formula & symmetry & system & functional & remark & result \\
\hline
wurtzite ZnS alloyed with Mg at 33.3% of the cation sites & - & zero pressure, single Zn$_{32}$Mg$_{16}$S$_{48}$ SQS realization, uniform (no nucleation or domain walls) switching through the layered hexagonal structure & DFT-LDA & not checked against measurements & ferroelectric switching barrier 247.6 meV per formula unit; energy offset of the reversed-polarization state from the starting state, without dopant migration 0.2 meV per formula unit \\
a-InGaZnO (In:Ga:Zn = 10:1:1) & - & O atom (of a hydroxyl; neighbours In at 2.14 Å (which has 6 O), In at 2.25 Å (6 O), In at 2.30 Å (6 O); H at 0.989 Å; 0.99 Å from the defect) at interstitial H (charge +1; as a hydroxyl; nearest metals In at 2.4 Å, In at 2.6 Å, In at 2.7 Å, In at 2.8 Å and In at 3.1 Å) & HSE06 on r²SCAN geometries & such values missed their lab check; a learned potential made the glass; the sign means little, as η is near 1 & C_Q(¹⁷O) 5.02 MHz; quadrupole asymmetry parameter η 0.93 \\
wet-etch step in which water, helped by H$_3$PO$_4$, breaks the Si-Si bond of Si(OH)$_2$-Si on an edge of a ten-atom silicon cluster terminated by H (cluster model of the (100) Si face) & - & associative pathway, 3 additional explicit waters, etchant concentration 1 mol/L & ωB97M-V/SMD//B3LYP-D4 & this method missed its lab check & relative electronic energy of the product complex (separated reactants set to zero) -134.2 kJ mol⁻¹ \\
amorphous Ga-Zn oxide (Ga:Zn = 5:1) & - & Ga atom (bonded to 5 O; 3.17 Å from the defect) at interstitial H (charge -1; as a hydroxyl; nearest metals Ga at 2.3 Å, Ga at 2.6 Å, Ga at 2.7 Å, Zn at 3.0 Å and Ga at 3.2 Å) & r2SCAN meta-GGA & not checked against measurements; a learned potential made the glass; metals trap two of the electrons; includes a lasting rearrangement of the glass; without the cell's charged background, about 0.2 eV higher per unit of positive charge; with the core hole its sign may differ & ΔE$_B$(Ga 1s, initial state) with respect to the pristine-film Ga average -0.23 eV; initial-state ΔBE(Ga 1s) vs. the same atom without the defect -0.21 eV \\
fluorinated silica glass (SiOF) at 7 at.% F (simulated as Si$_{36}$F$_8$O$_{68}$) & - & reaction Si-O + HBr → Si-Br + H-O of one molecule with one Si-O bond, one bond picked for low TS energy, r = 1.62 Å, attacked Si coordination: 1 F + 3 O, leaving O coordination: 2 Si, angle at leaving atom: 133° & r²SCAN+rVV10 & not checked against measurements; the glass is a bond-switching model & energy of the unreacted molecule adjacent to the bond vs. the isolated molecule and guest-free glass -0.38 eV \\
reaction H2* → 2 H* on Si-terminated PtSi(011) (axes b < a < c) precovered with 15.8 Si per nm² & - & in-plane cell area 1.58 nm² & harmonic transition-state theory on RPBE//rev-vdW-DF2 & the surface itself rearranges; the layer rearranges into a lower form than its reference; an adsorbed state may be short-lived; the search may have missed a lower arrangement of the layer & log10 of the backward rate constant in site⁻¹ s⁻¹ at 300 °C and unit coverages -1.5 \\
a-InGaZnO (In:Ga:Zn = 5:1:3) & - & O atom (of a hydroxyl; neighbours In at 2.11 Å (which has 6 O), Zn at 2.13 Å (5 O); H at 1.008 Å; 1.01 Å from the defect) at interstitial H (charge +1; as a hydroxyl; nearest metals In at 2.5 Å, In at 2.6 Å, Zn at 2.6 Å, In at 2.7 Å and Zn at 2.7 Å) & r2SCAN meta-GGA & not checked against measurements; a learned potential made the glass; without the cell's charged background, about 0.2 eV higher per unit of positive charge; with the core hole its sign may differ & ΔE$_B$(O 1s, initial state) with respect to the pristine-film O average 0.67 eV; initial-state ΔBE(O 1s) vs. the same atom without the defect 0.76 eV \\
molybdenum interstitial in amorphous MgSiO$_3$ & - & q = +4, midgap Fermi level, mean over the most stable site in each supercell & PBEsol on r²SCAN geometries & not checked against measurements; a learned potential made the glass & solution energy relative to bulk Mo 4.66 eV; solution energy relative to a free molybdenum atom -2.46 eV \\
F-terminated amorphous Al$_2$O$_3$ (7.2 F nm⁻²) & - & C atom (bonded to 2 F and C; C-F 1.30 Å, C-C 1.33 Å) of intact adsorbed hexafluorobutadiene, surface coverage 0.90 nm⁻² & r²SCAN ΔSCF on r²SCAN+rVV10 geometries & its lab check passed, but had no case like this; one small patch, and a learned potential made the glass; the surface is metastable, as it has a lower form & binding energy E$_b$ of the carbon 1s level with respect to the vacuum level of the surface without adsorbates (calibrated to one measured line) 296.88 eV \\
surface reaction CH$_3$OH(ads) → CH$_3$O(ads) + H(ads) on Cp-covered Ir(211) (1.6 Cp nm⁻²) & - & in-plane cell area 1.82 nm² & rev-vdW-DF2 & not checked against measurements & ΔE of reaction with adsorbates at infinite separation -0.75 eV \\
hydroxylated cubic bixbyite In$_2$O$_3$(111) (3.4 bridging OH/nm²) & - & C atom (in C9H17N2Zr; bonded to 3 H and N; 0.9 Å above the adsorbate-free surface's top heavy atom) of the adsorbed product of the step O-H* + ZrCp(NMe2)3 → O-Zr(C5H5)(NMe2)2* + HNMe2, surface coverage 0.56 nm⁻² & HSE06 ΔSCF on r²SCAN+rVV10 geometries & not checked against measurements; the product may have lower forms & carbon 1s binding energy minus that of carbon bonded to 3 hydrogen atoms and one nitrogen atom in gaseous ZrCp(NMe2)3 -0.42 eV \\
palladium in place of an iridium atom in amorphous Ir$_{45}$Ta$_{55}$ & - & site-averaged & PBEsol on r²SCAN geometries & not checked against measurements; a learned potential made the glass; only 2 sites gave a value; sites were chosen for an easy hop of the host's atom & attractive interaction energy with a neighbouring Ir vacancy (negative if repulsive) -0.01 eV; jump barrier into an adjacent iridium vacancy 0.95 eV \\
layered hexagonal (held flat) Al0.75Sc0.25N with Zr on 6.25% of the cation sites and compensating vacancies on 2.08% of the cation sites & - & clamped to the wurtzite phase's (0001) plane at -3% biaxial strain, one quasi-random Al32Sc12Zr3N48 cell & r²SCAN+rVV10 & - & average Bader charge per Al atom 2.51 e; average Bader charge per Sc atom 1.85 e; average Bader charge per Zr atom 2.30 e; average Bader charge per N atom -2.28 e \\
C & Fd-3m & Ge on C's site next to O on C's site, charge +1, spin 1/2, about Cs symmetry, nucleus: C with 4 C at 1.50 to 1.55 Å, 1.5 Å from the atom with the most spin & HSE06 hybrid DFT & - & carbon-13 contact hyperfine coupling -24.3 MHz; ¹³C anisotropic hyperfine parameter b (A∥ = a + 2b) -0.80 MHz; spin-up minus spin-down electron count in the atom's Voronoi cell -0.007 electrons; N$_s$↑ − N$_s$↓ in the atom's PAW sphere -0.004 electrons; site-projected net spin of p character (PAW sphere) -0.017 electrons \\
monoclinic hafnium dioxide & P2$_1$/c, monoclinic & sulfur substitutional on oxygen next to a calcium substitutional on hafnium (S$_{O}$–Ca$_{Hf}$), charge -1, spin 1/2, on the O site with 3 Hf at a mean 2.08 Å, about C1 symmetry, nucleus: Hf with 6 O at 2.03 to 2.20 Å and 1 S at 2.47 Å, 2.47 Å from the atom with the most spin & HSE06 hybrid DFT & this charge is never the stable one; the isotropic part lacks core polarization & isotropic hyperfine coupling constant of ¹⁷⁷Hf -13.6 MHz; dipolar ¹⁷⁷Hf hyperfine coupling constant T (A∥ = a$_{iso}$ + 2T) -0.74 MHz \\
V_N near the interface of coherently strained Al$_{0.5}$Ga$_{0.5}$N on GaN(0001) & - & GaN side of interface 2, the N-face (000$\bar{1}$) of GaN facing Al$_{0.5}$Ga$_{0.5}$N, 6.1 Å in, 4 Ga neighbours & HISS & one site in one model; shallow levels aren't counted & charge state with minimum formation energy at the GaN VBM 3 e; equilibrium charge state with E$_F$ at the conduction band edge of GaN -1 e \\
loss of one Cl atom from adsorbed RhCl(PF3)2 to the Rh(211) surface, leaving Rh(PF3)2* and Cl*, at a chlorine precoverage of 5.6 atoms per nm² & - & in-plane cell area 1.78 nm² & rev-vdW-DF2 & this method missed its lab check on clean surfaces' barriers; the saddle has no imaginary mode on a rigid slab & energy of the activated complex relative to the reactant in the gas phase -2.63 eV \\
gas-phase reaction MoCp2 + cyclo[NHSiH2NHSiH2] → MoH(cyclo[NSiH2NHSiH2])Cp2 & - & second reactant: a molecular model of a silazane ring of two Si; surface modeled: silicon nitride & PW6B95-D3(BJ)//ωB97X-D3(BJ) & not checked against measurements; a structure keeps a stray imaginary mode & ΔH‡(298 K) relative to separated reactants on the triplet surface 125.6 kJ mol⁻¹ \\
elemental silicon (Si) & - & selenium substitutional next to a gold substitutional (Se$_{Si}$–Au$_{Si}$), charge 0, spin 1/2, about Cs symmetry, nucleus: Si with 4 Si at 2.36 to 2.37 Å, 3.79 Å from the atom with the most spin, mean of 2 alike & HSE06 hybrid DFT & sensitive to the k-mesh; the isotropic part lacks core polarization & smallest-magnitude principal value of the ²⁹Si hyperfine tensor -20.1 MHz; intermediate-magnitude principal value of the ²⁹Si hyperfine tensor -21.8 MHz; ²⁹Si principal hyperfine coupling constant of largest magnitude -32.8 MHz \\
RuO$_4$ adsorbed on Si-precovered Ru(10$\bar{1}$5) with 5.9 Si atoms per nm² & - & in-plane cell area 1.35 nm² & rev-vdW-DF2 & - & shortest bond between an Ru atom of the adsorbate and an Ru atom of the surface 2.51 Å; nearest surface Si distance from adsorbate Ru 2.96 Å; nearest surface Ru distance from adsorbate O 1.93 Å; nearest surface Si distance from adsorbate O 1.64 Å; length of the longest Ru-O bond within the adsorbed species 2.18 Å \\
chromium disilicide (CrSi$_2$) & P6$_2$22, hexagonal & C40-type, [2$\bar{1}$$\bar{1}$0] tensile loading, transverse and shear stresses relaxed & RPBE & not checked against measurements & nominal tensile strain at the stress maximum 17.5 % \\
trinickel aluminide (Ni$_3$Al) & Pm$\bar{3}$m, cubic & helium trapped by the nickel vacancy & r2SCAN meta-GGA & not checked against measurements; run without spin, though r2SCAN would give the crystal moments & log₁₀(N$_{vac}$/N$_{host}$) for a trapped He fraction of 0.5 at T = 100 °C -30.4; log₁₀(N$_{vac}$/N$_{host}$) for a trapped He fraction of 0.5 at T = 400 °C -16.8; log₁₀(N$_{vac}$/N$_{host}$) for a trapped He fraction of 0.5 at T = 800 °C -10.5 \\
aluminium nitride (AlN) & - & oxygen substitutional on nitrogen next to a boron substitutional on aluminum (O$_{N}$–B$_{Al}$), charge 0, spin 1/2, about Cs symmetry, nucleus: Al with 4 N at 1.87 to 1.90 Å, 4.82 Å from the atom with the most spin, mean of 2 alike & HSE06 hybrid DFT & the isotropic part lacks core polarization & ²⁷Al principal hyperfine constant A$_{ii}$ (smallest in magnitude) 15.0 MHz; principal ²⁷Al hyperfine coupling of second-largest magnitude 15.0 MHz; aluminum-27 A-tensor principal value with the largest magnitude 17.5 MHz \\
β-Si3N4(0001) with 6.0 NH2 and 6.0 NH per nm² & - & reaction Ta-N-H* + AlCl3 → Ta-N-AlCl2* + HCl (next cycle's ligand exchange; following N-H* + TaCl5 → N-TaCl4* + HCl and then N-TaCl4* + NH3 → N-TaCl3(NH2)* + HCl and then N-TaCl3(NH2)* + NH3 → N-TaCl2(NH2)2* + HCl and then N-TaCl2(NH2)2* + NH3 → N-TaCl(NH2)3* + HCl and then N-TaCl(NH2)3* + NH3 → N-Ta(NH2)4* + HCl; the grafted Ta is bonded to one NH of the surface), 1.50 nm² cell & RPBE//r²SCAN+rVV10 & r2SCAN+rVV10 missed its lab check on barriers; a higher saddle may lie on the way; a lower path may exist & activation energy barrier relative to an intermediate state 1.45 eV; E$_{TS}$ relative to the separated reactants -0.34 eV; ΔE‡_rev, largest minimum-to-saddle increase 1.06 eV \\
the first transition state in the aqueous cleavage of the In-N bond of In(OH)F(H2O)-NHIn(OH)2(H2O) (a cluster model of InN) by HF2⁻ & - & 3 further explicit waters, etchant at 1 mol/L, a path on which the metal first binds the new group; at this point: In-F forms and In-O breaks & ωB97M-V/SMD//B3LYP-D4 & - & Wiberg bond index (WBI) for the In-N bond to the departing group 0.46; partial charge on the central In from IAO population analysis 1.54 e; IAO charge on the leaving N -1.00 e; forming-bond In–F Wiberg index 0.16 \\
bilayer of GaSe-type GaInS2 (S-Ga-In-S from the bottom) in AbbA CaaC stacking & - & site order: bottom to top, uppercase = anion & HSE06 on r²SCAN+rVV10 geometries & not checked against measurements & energy of the top of the valence band measured from the vacuum level on the upper side, at 0.21 of the distance from Γ to K -6.985 eV; layer 1 contribution to the VBM (layers counted from the bottom) 22 %; layer 2 contribution to the VBM (layers counted from the bottom) 78 %; E$_{CBM}$ at Γ w.r.t. the vacuum above the top surface -4.667 eV; layer-projected weight of the conduction band minimum (CBM) on layer 1 from the bottom 86 %; layer-projected weight of the conduction band minimum (CBM) on layer 2 from the bottom 14 % \\
a-InGaZnO (In:Ga:Zn = 2:3:1) & - & Ga atom (neighbours O at 1.86, 1.90, 1.91 and 1.99 Å; H at 1.63 Å; nearest metal Ga at 3.00 Å; 1.63 Å from the defect) at an O vacancy with one H 2.9 Å away (charge -1; as H on metal; the missing O was bonded to 2 In and 2 Ga; the metals nearest to the vacant site are Zn at 0.9 Å, In at 2.2 Å, In at 2.4 Å, Ga at 2.6 Å and Zn at 3.4 Å) & LAK ΔSCF on r²SCAN geometries & not checked against measurements; a learned potential made the glass; metals trap two of the electrons, and in HSE06 such forms are almost never as stable as charge +1; without the cell's charged background, about 0.2 eV higher per unit of positive charge & Ga 2p core-level binding energy shift relative to the Ga average in the defect-free film -0.35 eV \\
ZrF$_4$ (β polymorph), ($\bar{1}$11) surface & - & ligand transfer F* + Al(CH3)3 → CH3* + AlF(CH3)2, which hands CH3 to a top Zr atom (originally bonded to 6 F), surface area of 1.80 nm² per cell & HSE06-D3(BJ)//r²SCAN+rVV10 & r2SCAN+rVV10 missed its lab check on barriers; a higher saddle may lie on the way; a lower path may exist & barrier height measured from the adsorbed state 0.34 eV; TS energy relative to separated reactants -0.50 eV; reverse activation energy from the adsorbed products 0.60 eV \\
a-Ga$_2$O$_3$ & - & O atom (bonded to 3 Ga; 3.15 Å from the defect) at an O vacancy holding two H (charge +2; as one H on metal and a hydroxyl; the missing O was bonded to 3 Ga; nearest metals Ga at 1.8 Å, Ga at 1.9 Å, Ga at 2.3 Å, Ga at 3.0 Å and Ga at 3.7 Å) & HSE06 on r²SCAN geometries & such values missed their lab check; a learned potential made the glass & C_Q(¹⁷O) 4.81 MHz \\
a-InGaZnO (In:Ga:Zn = 4:1:1) & - & H atom (neighbours Zn at 1.75 Å (which has 4 O), Ga at 1.80 Å (4 O), In at 2.40 Å (4 O); nearest O at 2.52 and 2.55 Å) at an O vacancy with one H 3.5 Å away (charge 0; as H on metal; the missing O was bonded to 2 In, 1 Ga and 1 Zn; the metals nearest to the vacant site are Zn at 1.9 Å, In at 1.9 Å, Zn at 2.7 Å, In at 2.7 Å and In at 3.5 Å) & r2SCAN meta-GGA & a learned potential made the glass; it may ionize in a larger cell; this form is never the stable one in HSE06 & N$_s$↑ − N$_s$↓ in the atom's PAW sphere 0.010 electrons \\
gallium monophosphide (GaP) & - & silicon substitutional on gallium next to a silicon substitutional on gallium (Si$_{Ga}$–Si$_{Ga}$), charge +1, spin 1/2, about C2v symmetry, nucleus: P with 2 Si at 2.30 to 2.31 Å and 2 Ga at 2.42 Å, 2.3 Å from the atom with the most spin & r²SCAN on HSE06 geometries & - & spin-up minus spin-down electron count in the atom's Voronoi cell 0.126 electrons \\
InGaZnO$_4$ in a low-density amorphous state at 5.24 g/cm³ & - & O atom (bonded to 1 In, 1 Ga and 2 Zn; 2.61 Å from the defect) at an O vacancy with one H 2.1 Å away (charge -1; as H on metal; the missing O was bonded to 2 Ga and 1 Zn; the metals nearest to the vacant site are Ga at 1.4 Å, Ga at 1.4 Å, Zn at 1.9 Å, Ga at 3.8 Å and In at 3.8 Å) & HSE06 on r²SCAN geometries & such values missed their lab check; a learned potential made the glass; metals trap two of the electrons, and in HSE06 such forms are almost never as stable as charge +1 & C_Q(¹⁷O) 2.57 MHz \\